LDA predicts that the (100) surface of ScCoBN (P4/nmm) (6.6 Å film) has a work function of 4.31 eV.
LDA gives the (100) surface of orthorhombic TiIr2 intermetallic (Cmmm) (thickness t = 5.8 Å) a work function of 4.62 eV.